Simulation summary

Calculations on Cu₂ScN₂I (I4̄m2) with SevenNet-l3i5 (machine-learned potential) yield a K_0 of 127 GPa.

With SevenNet-l3i5 (machine-learned potential), we obtain for MoVN₂ (Pmm2) a K_0 of 342 GPa.

With SevenNet-0 (machine-learned potential), we obtain for Fe₃Co₂Ni₇ (P4̄m2) a K_0 of 163 GPa.

With DFT-LDA, we obtain for In₂CS (P3m1) a K_0 of 81 GPa.

Calculations on ordered Sn₀.₂₅Si₀.₇₅O₂ (C2) with rigid-ion Morse (force field) yield a K_0 of 10 GPa.

Calculations on ordered HgS₀.₈₇₅Se₀.₁₂₅ (P3m1) with Stillinger-Weber (force field) yield a K_0 of 66 GPa.

With PET-OMat-S (machine-learned potential), we obtain for RuRhCo₂ (P3m1) a K_0 of 216 GPa.

With CHGNet 0.3.0+D3(BJ) (machine-learned potential), we obtain for CsKMnF₄ (I4mm) a K_0 of 37 GPa.

With GGA-PBEsol, we obtain for La4Y2O9 (R3) a K_0 of 128 GPa.

With GGA-PBEsol, we obtain for carbon (R3̄) a K_0 of 387 GPa. Experiment gives C (diamond, Fd-3m) a bulk modulus of 440 GPa.

With MACE-MPA-0 (machine-learned potential), we obtain for Ca₃Zn₂O₅ (R3̄m) a K_0 of 128 GPa.

With SevenNet-0 (machine-learned potential), we obtain for NiPd (Pm3̄m) (at 1.5 GPa) a K_0 of 200 GPa.

With PET-OMAD-S (machine-learned potential), we obtain for PtCuAl₃ (P3m1) a K_0 of 120 GPa.

With MACE-MPA-0 (machine-learned potential), we obtain for CoRu (P63/mmc) a K_0 of 250 GPa.

With MACE-MPA-0 (machine-learned potential), we obtain for ordered Cd₀.₈Hg₀.₂Te (Imm2) a K_0 of 34 GPa.

With PET-OMat-S (machine-learned potential), we obtain for Fe6AlSbN2 (Fm-3m) a K_0 of 98 GPa.